tetragonal TiAl3N4(100) [I4/mmm, No. 139], d_slab = 8.2 Å | PBEsol | surface energy per unit area: 1.48 J m-2
monoclinic sodium hexafluoroscandate(001) [P21/c, No. 14], d_slab = 4.1 Å | PET-MAD-S 1.6 (machine-learned potential) | surface energy per unit area: 0.58 J m-2
hexagonal HfRhGe(10-10) [P-62m, No. 189], d_slab = 11.3 Å | r2SCAN | surface energy per unit area: 2.38 J m-2
tetragonal LaCoSb2(100) [P4/nmm, No. 129], d_slab = 8.7 Å | PET-OMat-S (machine-learned potential) | surface energy per unit area: 0.69 J m-2
rhombohedral Nb3V3Pt2(10-10) [R32, No. 155], d_slab = 8.1 Å | MACE-MPA-0 (machine-learned potential) | surface energy per unit area: 2.26 J m-2
ZrTiSn [I4/mmm], (100) surface, 5.9 Å film | HISS (remark: doubtful: it includes the strain energy of another functional's geometry) | surface energy per unit area: 1.94 J m-2
tetragonal BaPd4Ge4(001) [I4/m, No. 87], d_slab = 4.8 Å | SCAN+rVV10 (remark: doubtful: it includes the strain energy of another functional's geometry) | surface energy per unit area: 0.89 J m-2
trigonal NiCu2Zn3(10-10) [P-3m1, No. 164], d_slab = 10.6 Å | BEEF-vdW (remark: doubtful: it includes the strain energy of another functional's geometry) | surface energy per unit area: 1.38 J m-2
trigonal In2Au2Sn(0001) [P-3m1, No. 164], d_slab = 12.8 Å | HSE06 (remark: doubtful: it includes the strain energy of another functional's geometry) | surface energy per unit area: 0.33 J m-2
orthorhombic Ti5In6(001) [Immm, No. 71], d_slab = 13.2 Å | r2SCAN | surface energy per unit area: 1.39 J m-2
rhombohedral TiW6(11-20) [R-3, No. 148], d_slab = 17.6 Å | PET-OMAD-S (machine-learned potential) | surface energy per unit area: 3.66 J m-2
triclinic RbBi2Br7(100) [P-1, No. 2], d_slab = 14.7 Å | PET-MAD-S 1.6 (machine-learned potential) | surface energy per unit area: 0.19 J m-2
tetragonal Ba2IrO4(100) [I4/mmm, No. 139], d_slab = 4.0 Å | LDA (remark: doubtful: it includes the strain energy of another functional's geometry) | surface energy per unit area: 1.10 J m-2
Hf4TiZn5 [P4/mmm], (101) surface, 6.3 Å film | BEEF-vdW (remark: doubtful: it includes the strain energy of another functional's geometry) | surface energy per unit area: 1.94 J m-2
Rb2MgHF3 [Immm], (100) surface, 6.1 Å film | HISS+SOC (remark: doubtful: it includes the strain energy of another functional's geometry) | surface energy per unit area: 0.37 J m-2
USb [Fm-3m], (001) surface, 18.3 Å film | PBEsol | surface energy per unit area: 0.76 J m-2
tetragonal ordered Zr0.25Ti0.75N(100) [I4/mmm, No. 139], d_slab = 8.6 Å | PBEsol | surface energy per unit area: 1.47 J m-2
tetragonal MoRh3Zn2(101) [P4/mmm, No. 123], d_slab = 5.4 Å | PET-OMat-S (machine-learned potential) | surface energy per unit area: 1.96 J m-2
monoclinic InAl2Sb3(010) [Cc, No. 9], d_slab = 6.7 Å | PBEsol | surface energy per unit area: 0.57 J m-2
monoclinic Cd2Hg3STe4(010) [Cm, No. 8], d_slab = 9.0 Å | optPBE-vdW (remark: doubtful: it includes the strain energy of another functional's geometry) | surface energy per unit area: 0.24 J m-2
monoclinic Ti2TaW2Mo4(001) [C2/m, No. 12], d_slab = 6.7 Å | PBEsol | surface energy per unit area: 2.87 J m-2
TlCuF3 [I4/mcm], (100) surface, 8.9 Å film | LDA (remark: doubtful: it includes the strain energy of another functional's geometry) | surface energy per unit area: 0.44 J m-2
tetragonal CsCo2S2(100) [I4/mmm, No. 139], d_slab = 3.7 Å | vdW-DF-cx+SOC (remark: doubtful: it includes the strain energy of another functional's geometry) | surface energy per unit area: 0.79 J m-2
orthorhombic Cu5In(100) [Cmmm, No. 65], d_slab = 3.8 Å | PBEsol | surface energy per unit area: 1.42 J m-2
tetragonal LaScPd2(110) [P4/mmm, No. 123], d_slab = 11.9 Å | LDA (remark: doubtful: it includes the strain energy of another functional's geometry) | surface energy per unit area: 1.13 J m-2
orthorhombic Fe4Co(010) [Fmmm, No. 69], d_slab = 7.9 Å | r2SCAN+rVV10 | surface energy per unit area: 2.89 J m-2
tetragonal LaAuZn2In(100) [I-4m2, No. 119], d_slab = 8.7 Å | r2SCAN+D4+SOC (remark: doubtful: it includes the strain energy of another functional's geometry) | surface energy per unit area: 1.09 J m-2
tetragonal FePt2(101) [I4/mmm, No. 139], d_slab = 13.2 Å | HSE06 (remark: doubtful: it includes the strain energy of another functional's geometry) | surface energy per unit area: 1.90 J m-2
orthorhombic ZrPtGe(010) [Pnma, No. 62], d_slab = 4.0 Å | r2SCAN | surface energy per unit area: 1.78 J m-2
Sc3As2S [Immm], (010) surface, 10.7 Å film | SevenNet-l3i5 (machine-learned potential) | surface energy per unit area: 0.54 J m-2
C54 titanium digermanide(010), d_slab = 4.3 Å | PBEsol | surface energy per unit area: 1.66 J m-2
tetragonal CrIr(110) [P4/mmm, No. 123], d_slab = 5.6 Å | PET-OMat-S (machine-learned potential) | surface energy per unit area: 2.92 J m-2